formula, system, functional, remark, "Hf 4f7/2 BE (vs. E_vac of the adsorbate-free surface, one-point calibration to experiment) [eV]"
F-terminated amorphous HfO₂ (6.7 F nm⁻²), "surface Hf atom (bonded to 3 O, 3 F and H, and to C and Zn of the adsorbate; 2.6 Å below the adsorbate-free surface's top heavy atom) beside intact adsorbed ZnEt2, adsorbate coverage of 0.84 per nm²", r2SCAN ΔSCF on r2SCAN+rVV10 geometries, "its lab check passed, but had no case like this; one small patch, and a learned potential made the glass; the surface is metastable, as it has a lower form; its calibration, in a metal, may not carry over; a bond of the surface opens; less sure for a transition metal in a compound", 22.45